DFT results

crystal & symmetry & method & remark & result \\
\hline
InTc on amorphous Al2O3 & - & r2SCAN with HSE06 band edges & a learned potential made the glass; doubtful & hole injection barrier 4.27 eV \\
C14 VBe₂ (101̄2) surface & P6₃/mmc & r²SCAN & - & surface energy γ 2.96 J/m^2 \\